amorphous ternary oxide containing indium and zinc in a mole ratio of 5 to 1, O atom (neighbours In at 2.19 Å (which has 5 O), In at 2.22 Å (5 O), In at 2.23 Å (5 O), In at 2.44 Å (6 O)), defect-free, quenched sample 4, 1 eV broadening, energy scale calibrated to ZnO's measured peak | LAK with a full core hole on r²SCAN geometries (remark: not checked against measurements; a learned potential made the glass) | O K-edge XANES peak cross-section (only peak) 1.30 Mb
amorphous ternary oxide containing indium and gallium in a mole ratio of 1 to 5, O atom (neighbours Ga at 1.87 Å (which has 5 O), Ga at 1.97 Å (4 O), In at 2.03 Å (6 O); 3.56 Å from the defect) at an O vacancy (charge 0; the missing O was bonded to 4 Ga; nearest metals Ga at 1.9 Å, Ga at 1.9 Å, Ga at 2.4 Å, Ga at 2.8 Å and Ga at 3.1 Å), 1 eV broadening, energy scale calibrated to ZnO's measured peak | LAK with a full core hole on r²SCAN geometries (remark: not checked against measurements; a learned potential made the glass; includes a lasting rearrangement of the glass) | absolute height of the 1st of 3 peaks in the oxygen K-edge absorption spectrum 0.90 Mb | O K-edge XANES peak height (absolute cross section, 2nd of 3 peaks) 0.96 Mb | O K-edge XAS peak height (absolute cross section, 3rd of 3 peaks) 0.57 Mb
amorphous In-Zn oxide (In:Zn = 1:3), O atom (neighbours Zn at 1.95 Å (which has 4 O), Zn at 2.05 Å (5 O), In at 2.14 Å (4 O), In at 2.27 Å (6 O); 1.93 Å from the defect) at an O vacancy (charge +2; the missing O was bonded to 1 In and 3 Zn; nearest metals Zn at 2.3 Å, In at 2.3 Å, Zn at 2.6 Å, Zn at 2.7 Å and Zn at 2.7 Å), 1 eV broadening, energy scale calibrated to ZnO's measured peak | LAK with a full core hole on r²SCAN geometries (remark: not checked against measurements; a learned potential made the glass) | absolute height of the 1st of 3 peaks in the oxygen K-edge absorption spectrum 1.01 Mb | O K-edge XANES peak height (absolute cross section, 2nd of 3 peaks) 0.51 Mb | O K-edge XAS peak height (absolute cross section, 3rd of 3 peaks) 0.44 Mb
amorphous In-Ga oxide (In:Ga = 3:1), O atom (neighbours In at 2.12 Å (which has 6 O), In at 2.17 Å (6 O), In at 2.20 Å (5 O), In at 2.24 Å (7 O)), defect-free, quenched sample 6, 1 eV broadening, energy scale calibrated to ZnO's measured peak | r²SCAN with a full core hole (remark: not checked against measurements; a learned potential made the glass) | absolute height of the 1st of 2 peaks in the oxygen K-edge absorption spectrum 1.21 Mb | O K-edge XANES peak height (absolute cross section, 2nd of 2 peaks) 0.94 Mb
amorphous ternary oxide containing gallium and zinc in a mole ratio of 1 to 2, O atom (neighbours Ga at 1.81 Å (which has 4 O), Ga at 1.83 Å (4 O), Zn at 2.01 Å (4 O)), defect-free, quenched sample 3, 1 eV broadening, energy scale calibrated to ZnO's measured peak | LAK with a full core hole on r²SCAN geometries (remark: not checked against measurements; a learned potential made the glass) | O K-edge XANES peak cross-section (only peak) 1.11 Mb
low-density a-InGaZnO4 (ρ = 5.53 g/cm³), O atom (neighbours Ga at 1.76 Å (which has 4 O), Ga at 1.79 Å (4 O)), defect-free, quenched sample 5, 1 eV broadening, energy scale calibrated to ZnO's measured peak | r²SCAN with a full core hole (remark: not checked against measurements; a learned potential made the glass) | absolute height of the 1st of 2 peaks in the oxygen K-edge absorption spectrum 1.06 Mb | O K-edge XANES peak height (absolute cross section, 2nd of 2 peaks) 0.40 Mb
amorphous indium gallium zinc oxide with an atomic ratio of In:Ga:Zn = 2:2:1, O atom (of a hydroxyl; neighbours Zn at 2.08 Å (which has 4 O), Zn at 2.08 Å (5 O), In at 2.18 Å (5 O); H at 0.988 Å; 0.99 Å from the defect) at interstitial H (charge +1; as a hydroxyl; nearest metals Zn at 2.5 Å, Zn at 2.6 Å, Ga at 2.7 Å, In at 2.7 Å and In at 2.9 Å), 1 eV broadening, energy scale calibrated to ZnO's measured peak | r²SCAN with a full core hole (remark: not checked against measurements; a learned potential made the glass) | absolute height of the 1st of 3 peaks in the oxygen K-edge absorption spectrum 1.27 Mb | O K-edge XANES peak height (absolute cross section, 2nd of 3 peaks) 1.27 Mb | O K-edge XAS peak height (absolute cross section, 3rd of 3 peaks) 0.80 Mb
amorphous ternary oxide containing gallium and zinc in a mole ratio of 1 to 5, O atom (neighbours Zn at 1.94 Å (which has 4 O), Zn at 2.01 Å (4 O), Zn at 2.02 Å (4 O), Zn at 2.03 Å (4 O)), defect-free, quenched sample 4, 1 eV broadening, energy scale calibrated to ZnO's measured peak | r²SCAN with half a core hole (remark: not checked against measurements; a learned potential made the glass) | absolute height of the 1st of 2 peaks in the oxygen K-edge absorption spectrum 1.17 Mb | O K-edge XANES peak height (absolute cross section, 2nd of 2 peaks) 0.69 Mb
amorphous indium gallium zinc oxide with an atomic ratio of In:Ga:Zn = 3:2:1, O atom (neighbours Ga at 1.82 Å (which has 4 O), Zn at 1.97 Å (4 O), In at 2.07 Å (5 O)), defect-free, quenched sample 2, 1 eV broadening, energy scale calibrated to ZnO's measured peak | r²SCAN with a full core hole (remark: not checked against measurements; a learned potential made the glass) | absolute height of the 1st of 2 peaks in the oxygen K-edge absorption spectrum 1.17 Mb | O K-edge XANES peak height (absolute cross section, 2nd of 2 peaks) 0.36 Mb
amorphous indium gallium zinc oxide with an atomic ratio of In:Ga:Zn = 1:4:1, O atom (neighbours Ga at 1.90 Å (which has 4 O), Ga at 1.93 Å (4 O), Ga at 1.94 Å (5 O)), defect-free, quenched sample 7, 1 eV broadening, energy scale calibrated to ZnO's measured peak | r²SCAN with half a core hole (remark: not checked against measurements; a learned potential made the glass) | absolute height of the 1st of 2 peaks in the oxygen K-edge absorption spectrum 1.19 Mb | O K-edge XANES peak height (absolute cross section, 2nd of 2 peaks) 0.70 Mb
amorphous In-Ga oxide (In:Ga = 1:1), O atom (neighbours Ga at 1.83 Å (which has 4 O), In at 2.08 Å (5 O), In at 2.22 Å (6 O)), defect-free, quenched sample 5, 1 eV broadening, energy scale calibrated to ZnO's measured peak | LAK with a full core hole on r²SCAN geometries (remark: not checked against measurements; a learned potential made the glass) | absolute height of the 1st of 4 peaks in the oxygen K-edge absorption spectrum 0.98 Mb | O K-edge XANES peak height (absolute cross section, 2nd of 4 peaks) 0.67 Mb | O K-edge XAS peak height (absolute cross section, 3rd of 4 peaks) 0.70 Mb | σ_peak (O K-edge, peak 4 of 4) 0.57 Mb
amorphous In-Ga-Zn oxide (In:Ga:Zn = 3:1:1), O atom (neighbours Ga at 1.92 Å (which has 5 O), In at 2.08 Å (4 O), Zn at 2.09 Å (5 O), In at 2.22 Å (6 O)), defect-free, quenched sample 8, 1 eV broadening, energy scale calibrated to ZnO's measured peak | LAK with a full core hole on r²SCAN geometries (remark: not checked against measurements; a learned potential made the glass) | absolute height of the 1st of 3 peaks in the oxygen K-edge absorption spectrum 1.17 Mb | O K-edge XANES peak height (absolute cross section, 2nd of 3 peaks) 0.94 Mb | O K-edge XAS peak height (absolute cross section, 3rd of 3 peaks) 0.50 Mb
amorphous ternary oxide containing gallium and zinc in a mole ratio of 1 to 1, O atom (neighbours Ga at 1.83 Å (which has 4 O), Zn at 1.89 Å (4 O), Zn at 1.90 Å (4 O)), defect-free, quenched sample 3, 1 eV broadening, energy scale calibrated to ZnO's measured peak | r²SCAN with a full core hole (remark: not checked against measurements; a learned potential made the glass) | absolute height of the 1st of 2 peaks in the oxygen K-edge absorption spectrum 1.13 Mb | O K-edge XANES peak height (absolute cross section, 2nd of 2 peaks) 0.48 Mb
amorphous In-Ga-Zn oxide (In:Ga:Zn = 1:2:1), O atom (of a hydroxyl; neighbours Ga at 1.87 Å (which has 4 O), Ga at 1.89 Å (5 O); H at 1.016 Å; 1.02 Å from the defect) at interstitial H (charge +1; as a hydroxyl; nearest metals Ga at 2.3 Å, Ga at 2.6 Å, In at 2.7 Å, Ga at 2.8 Å and In at 3.0 Å), 1 eV broadening, energy scale calibrated to ZnO's measured peak | LAK with a full core hole on r²SCAN geometries (remark: not checked against measurements; a learned potential made the glass) | absolute height of the 1st of 3 peaks in the oxygen K-edge absorption spectrum 1.39 Mb | O K-edge XANES peak height (absolute cross section, 2nd of 3 peaks) 1.28 Mb | O K-edge XAS peak height (absolute cross section, 3rd of 3 peaks) 0.38 Mb
amorphous indium gallium zinc oxide with an atomic ratio of In:Ga:Zn = 2:1:3, O atom (neighbours Zn at 1.90 Å (which has 4 O), Ga at 1.92 Å (4 O), Zn at 1.96 Å (4 O), In at 2.27 Å (6 O); 2.8 Å from the defect) at an O vacancy (charge +2; the missing O was bonded to 2 In and 1 Zn; nearest metals Zn at 2.4 Å, Zn at 2.6 Å, In at 2.7 Å, In at 3.0 Å and In at 3.1 Å), 1 eV broadening, energy scale calibrated to ZnO's measured peak | r²SCAN with half a core hole (remark: not checked against measurements; a learned potential made the glass) | absolute height of the 1st of 4 peaks in the oxygen K-edge absorption spectrum 1.00 Mb | O K-edge XANES peak height (absolute cross section, 2nd of 4 peaks) 1.19 Mb | O K-edge XAS peak height (absolute cross section, 3rd of 4 peaks) 1.00 Mb | σ_peak (O K-edge, peak 4 of 4) 0.47 Mb
amorphous ternary oxide containing gallium and zinc in a mole ratio of 5 to 1, O atom (neighbours Ga at 1.85 Å (which has 4 O), Ga at 1.91 Å (5 O), Ga at 1.95 Å (5 O)), defect-free, quenched sample 5, 1 eV broadening, energy scale calibrated to ZnO's measured peak | r²SCAN with a full core hole (remark: not checked against measurements; a learned potential made the glass) | absolute height of the 1st of 3 peaks in the oxygen K-edge absorption spectrum 1.51 Mb | O K-edge XANES peak height (absolute cross section, 2nd of 3 peaks) 0.65 Mb | O K-edge XAS peak height (absolute cross section, 3rd of 3 peaks) 0.50 Mb
amorphous ternary oxide containing indium and zinc in a mole ratio of 2 to 1, O atom (neighbours Zn at 1.97 Å (which has 4 O), Zn at 2.08 Å (4 O), In at 2.12 Å (5 O), In at 2.23 Å (6 O)), defect-free, quenched sample 6, 1 eV broadening, energy scale calibrated to ZnO's measured peak | LAK with a full core hole on r²SCAN geometries (remark: not checked against measurements; a learned potential made the glass) | absolute height of the 1st of 3 peaks in the oxygen K-edge absorption spectrum 1.03 Mb | O K-edge XANES peak height (absolute cross section, 2nd of 3 peaks) 0.78 Mb | O K-edge XAS peak height (absolute cross section, 3rd of 3 peaks) 0.50 Mb
a-Ga2O3, O atom (neighbours Ga at 1.81 Å (which has 4 O), Ga at 1.91 Å (6 O), Ga at 1.95 Å (5 O)), defect-free, quenched sample 5, 1 eV broadening, energy scale calibrated to ZnO's measured peak | r²SCAN with half a core hole (remark: not checked against measurements; a learned potential made the glass) | absolute height of the 1st of 4 peaks in the oxygen K-edge absorption spectrum 1.00 Mb | O K-edge XANES peak height (absolute cross section, 2nd of 4 peaks) 1.06 Mb | O K-edge XAS peak height (absolute cross section, 3rd of 4 peaks) 0.85 Mb | σ_peak (O K-edge, peak 4 of 4) 0.96 Mb
amorphous indium gallium zinc oxide with an atomic ratio of In:Ga:Zn = 3:1:2, mean spectrum of 8 random O atoms, defect-free, quenched sample 6, 1 eV broadening, energy scale calibrated to ZnO's measured peak | LAK with a full core hole on r²SCAN geometries (remark: not checked against measurements; a learned potential made the glass) | O K-edge XANES peak cross-section (only peak) 0.96 Mb
amorphous indium gallium zinc oxide with an atomic ratio of In:Ga:Zn = 2:3:1, O atom (neighbours Ga at 1.88 Å (which has 5 O), Ga at 1.89 Å (4 O), Zn at 2.10 Å (4 O), Zn at 2.12 Å (6 O)), defect-free, quenched sample 1, 1 eV broadening, energy scale calibrated to ZnO's measured peak | r²SCAN with a full core hole (remark: not checked against measurements; a learned potential made the glass) | absolute height of the 1st of 4 peaks in the oxygen K-edge absorption spectrum 0.92 Mb | O K-edge XANES peak height (absolute cross section, 2nd of 4 peaks) 0.79 Mb | O K-edge XAS peak height (absolute cross section, 3rd of 4 peaks) 0.97 Mb | σ_peak (O K-edge, peak 4 of 4) 0.41 Mb
amorphous ternary oxide containing indium and gallium in a mole ratio of 2 to 1, O atom (neighbours Ga at 1.94 Å (which has 5 O), Ga at 2.09 Å (5 O), In at 2.17 Å (6 O), In at 2.22 Å (5 O)), defect-free, quenched sample 1, 1 eV broadening, energy scale calibrated to ZnO's measured peak | LAK with a full core hole on r²SCAN geometries (remark: not checked against measurements; a learned potential made the glass) | absolute height of the 1st of 3 peaks in the oxygen K-edge absorption spectrum 1.42 Mb | O K-edge XANES peak height (absolute cross section, 2nd of 3 peaks) 0.66 Mb | O K-edge XAS peak height (absolute cross section, 3rd of 3 peaks) 0.74 Mb
amorphous ternary oxide containing indium and gallium in a mole ratio of 1 to 2, O atom (neighbours Ga at 1.84 Å (which has 4 O), Ga at 1.88 Å (4 O), Ga at 2.00 Å (6 O)), defect-free, quenched sample 8, 1 eV broadening, energy scale calibrated to ZnO's measured peak | r²SCAN with half a core hole (remark: not checked against measurements; a learned potential made the glass) | absolute height of the 1st of 2 peaks in the oxygen K-edge absorption spectrum 1.37 Mb | O K-edge XANES peak height (absolute cross section, 2nd of 2 peaks) 1.08 Mb
amorphous indium gallium zinc oxide with an atomic ratio of In:Ga:Zn = 4:1:1, O atom (neighbours Ga at 1.86 Å (which has 4 O), Zn at 1.96 Å (4 O), In at 2.07 Å (5 O)), defect-free, quenched sample 7, 1 eV broadening, energy scale calibrated to ZnO's measured peak | LAK with a full core hole on r²SCAN geometries (remark: not checked against measurements; a learned potential made the glass) | absolute height of the 1st of 3 peaks in the oxygen K-edge absorption spectrum 0.83 Mb | O K-edge XANES peak height (absolute cross section, 2nd of 3 peaks) 0.87 Mb | O K-edge XAS peak height (absolute cross section, 3rd of 3 peaks) 0.46 Mb
amorphous ternary oxide containing gallium and zinc in a mole ratio of 2 to 1, O atom (neighbours Ga at 1.79 Å (which has 4 O), Zn at 1.89 Å (4 O), Zn at 1.98 Å (4 O)), defect-free, quenched sample 7, 1 eV broadening, energy scale calibrated to ZnO's measured peak | r²SCAN with a full core hole (remark: not checked against measurements; a learned potential made the glass) | absolute height of the 1st of 2 peaks in the oxygen K-edge absorption spectrum 0.91 Mb | O K-edge XANES peak height (absolute cross section, 2nd of 2 peaks) 1.05 Mb
amorphous In-Zn oxide (In:Zn = 1:2), O atom (neighbours Zn at 1.93 Å (which has 4 O), Zn at 1.96 Å (4 O), In at 2.16 Å (6 O), Zn at 2.28 Å (5 O); 3.98 Å from the defect) at an O vacancy (charge 0; the missing O was bonded to 1 In and 3 Zn; nearest metals Zn at 1.5 Å, Zn at 1.7 Å, Zn at 1.8 Å, In at 2.8 Å and In at 2.9 Å), 1 eV broadening, energy scale calibrated to ZnO's measured peak | r²SCAN with a full core hole (remark: not checked against measurements; a learned potential made the glass) | O K-edge XANES peak cross-section (only peak) 1.00 Mb